Simulation summary

NbPd₂Cu (#123) by DFT-LDA (remark: doubtful: a missing or small moment may come from starting with too little spin, or none) => net magnetic moment 0.0 μB/atom
NbNi₈ (#139) by HISS (remark: doubtful: the cell isn't fully relaxed) => net magnetic moment 0.5 μB/atom
Co₂CuAl (#139) by LAK => net magnetic moment 0.8 μB/atom
Cs₂SrMnI₂Br₄ (#139) by GGA-PBEsol => net magnetic moment 0.5 μB/atom
Sr2CrTaO6 (I4/m) by GGA-PBEsol (remark: not the ground state) => net magnetic moment 0.3 μB/atom
NaFe2BiO6 (R3) by r²SCAN => net magnetic moment 0.8 μB/atom
SrMnGe (#129) by GGA-PBEsol => net magnetic moment 0.7 μB/atom
Fe₃Pb (#194) by HSE => net magnetic moment 2.2 μB/atom
CoPdSi (#216), on the lattice of IrPdSi by LDA (VWN) => net magnetic moment 0.0 μB/atom
stannite-type Cu₂CoGeSe₄ by PBEsol+SOC => net magnetic moment 0.0 μB/atom
Cd2MnCl6 (P-31m) by HSE => net magnetic moment 0.6 μB/atom
HfCo₂Ag (#123), on the lattice of HfCo2Cu by GGA-PBEsol => net magnetic moment 0.2 μB/atom
BaIrSiO₆ (#149) by optB86b-vdW => net magnetic moment 0.2 μB/atom
double perovskite Ba₂HoSbO₆, -1.5% biaxial strain in the (001) plane by GGA-PBEsol (remark: not the ground state) => net magnetic moment 0.4 μB/atom
BaCo2Sb2 (I4/mmm), on the lattice of BaRh2Sb2 by GGA-PBEsol => net magnetic moment 0.2 μB/atom
WV₂S₂Se₄ (#8), on the lattice of WMo2S2Se4 by r²SCAN+D3(BJ) => net magnetic moment 0.2 μB/atom